Computed values

vdW-DF-C09 run on PtPdTe3Se, neutral Te vacancy (site 1 of 3) in a sheet, 24-atom cell, from the pure elements finished: defect formation energy = 1.67 eV